Compound; Space group; System; Method; Remark; Formation energy [eV atom⁻¹]
HfZrW2Se2Te6; Pm; -; r2SCAN+rVV10; doubtful: it includes the strain energy of another functional's geometry; -0.5
Ru3Ga2B2; Cmmm; -; DFT-PBEsol; -; -0.3
WMoCo3Al3; Pmm2; -; MS-PBEl; doubtful: it includes the strain energy of another functional's geometry; -0.2
Au5Zn4Ge; P4/mmm; -; DFT-PBEsol; -; -0.2
Al6N3PAs2; P3m1; -; hybrid DFT (HSE06); doubtful: it includes the strain energy of another functional's geometry; -0.7
LiNaPb2Cl6; R3; -; DFT-PBEsol; -; -1.4
HfPdCoGa; F-43m; -; SCAN; doubtful: it includes the strain energy of another functional's geometry; -0.7
Sn2SeTe; Pmn21; -; rev-vdW-DF2; -; -0.4
LaNbB4; P6/mmm; -; hybrid DFT (HSE06); -; -0.7
ordered CdS0.75Se0.25; Pmn21; -; hybrid DFT (HSE06); -; -0.7
V3Cr3Ge2; R32; -; RPA@r2SCAN; -; -0.3
C6H8N2O2Te; P21/c; -; DFT (LDA); doubtful: it includes the strain energy of another functional's geometry; -0.2
ordered MoSe1.5Te0.5; Cm; -; MACE-MPA-0 (machine-learned potential); doubtful: it includes the strain energy of another functional's geometry; -0.5
Y2HgAl; P4/mmm; -; hybrid DFT (HSE06); doubtful: it includes the strain energy of another functional's geometry; -0.6
Ba2SbSnAs; P21/m; -; PET-OMat-S (machine-learned potential); -; -0.8
LaCoGaSi; Cmcm; -; DFT-PBEsol; -; -0.7
Cs2MgCdAg2S4; C222; -; SevenNet-0+D3(BJ) (machine-learned potential); -; -0.9
CaSiBr6; R-3; -; PET-MAD-S 1.6 (machine-learned potential); -; -1.3
NaYSSe; R3m; -; DFT-PBEsol; -; -1.8
NiAu2; Cmmm; Cmmm order; MACE-MPA-0 (machine-learned potential); -; 0.1
SrHg3Ga; I4mm; -; GAM; doubtful: it relaxed to a cell whose proportions differ from the given one's by over 8%; 0.0
BaPbTa2O6; P4/mmm; -; MACE-MPA-0 (machine-learned potential); -; -2.6
Rb2SBr4; I4/mmm; -; hybrid DFT (HSE06); -; -1.1
WOBr2I2; P-1; P-1 chemical order, 57% hetero-pairs; rev-vdW-DF2; -; -1.0